Calculated properties

Compound  Symmetry  Method  Average interband contribution to Im(ε) in the 800–2500 nm range
Ag₃Sb  Pmmn, No. 59  r2SCAN  37